Computed values

[DFT (LDA)] TiPtGeSi (No. 99): elastic stiffness constant C13 = 133.3 GPa, elastic stiffness constant C33 = 293.0 GPa, elastic stiffness constant C44 = 82.23 GPa, ν (Hill average) = 0.363
[Vashishta (force field)] coesite (silicon(IV) oxide), -0.8% biaxial strain in the (010) plane: ΔE vs. the undeformed cell = 0.507 meV atom⁻¹, average in-plane normal stress (+ tensile, − compressive) = -0.858 GPa
[hybrid DFT (HSE06)] zinc-blende InP (F-43m): a = 5.900 Å, ρ_calc = 4.715 g/cm3, average nearest-neighbor distance = 2.555 Å, min. P–1NN distance = 2.555 Å, longest P–neighbour distance in the first coordination sphere = 2.555 Å; vs experiment: a = 5.869 Å (cubic), density 4787 kg/m³ (cubic -43m)
[DFT (r2SCAN)] K2CsI3 (No. 164): directional harmonic mean hole mass ⟨1/mh*⟩⁻¹ = 1.351 mₑ, G_VRH = 5.71 GPa, Young's modulus E in the Hill approximation = 14.68 GPa, elastic stiffness constant C11 = 18.12 GPa, elastic stiffness constant C12 = 6.09 GPa
[PET-OMat-S (machine-learned potential)] LiZr2Mo (P4/mmm): elastic stiffness constant C44 = 17.41 GPa, ν (Hill average) = 0.330, aggregate compressional wave velocity VP = 3.803 km/s, isotropic aggregate VS = 1.916 km/s, Debye temperature derived from elastic moduli = 237.1 K
[evGW0@PBEsol] IF5 (iodine(V) fluoride) (No. 36), at 3 GPa: computed smallest direct gap = 8.464 eV
[r2SCAN+SOC] Ru5NbGe4 (No. 123): density of states within about 0.2 eV of the Fermi energy = 0.408 states/eV per atom
[DFT-PBEsol] InSc2YN4 (No. 47): formation energy = -1.41 eV atom⁻¹
[DFT-PBEsol] Rb3KMg2Pb2 (Pm): average volume per atom = 41.7 Å³ per atom
[DFT-PBEsol] Chevrel-phase NpMo6Se8 (R-3), +1.5% biaxial strain in the (0001) plane: total magnetic moment per atom = 0.22 μB/atom
[hybrid DFT (HSE06)] MoMgF6 (No. 163), -0.8% biaxial strain in the (0001) plane: average volume per atom = 13.1 Å³ per atom
[PBEsol+DMFT] Co3CuNi4 (P2/m): computed Eg = 0.00 eV
[hybrid DFT (HSE06)] MgPd5Cd2 (I4/mmm): bulk modulus B0 = 125 GPa
[TPSS] Ti7C2N5 (No. 12): density of states within about 0.4 eV of the Fermi energy = 0.376 states/eV per atom
[r2SCAN+D3(BJ)] VNbSe4 (No. 6), on the lattice of NbMoSe4: bulk modulus B0 = 49 GPa
[hybrid DFT (HSE06)] BiCu2 (No. 194) (remark: doubtful: it includes the strain energy of another functional's geometry): formation energy = 0.25 eV atom⁻¹